Crystal & Space group & Case & Theory & Remark & Result \\
\hline
diffusion of the pair of substitutional W and a vacancy on Ti sites along the (011) twin boundary in C54 TiSi2 & - & cell setting with a < b < c & PBEsol & not checked against measurements & migration energy along [100] 4.67 eV; migration energy along [01-1] 4.44 eV; migration barrier along the easiest direction, referenced to bulk -1.06 eV; migration barrier in the easiest direction minus the bulk's, plus the segregation energy -1.34 eV \\
cubic nickel disilicide (NiSi$_{2}$) & Fm-3m & interstitial Ge (Ge$_{\mathrm{i}}$) diffusion & RPBE on r2SCAN geometries & not checked against measurements & activation energy for migration in three dimensions 0.97 eV; solution energy at the highest saddle point, relative to bulk Ge 4.89 eV \\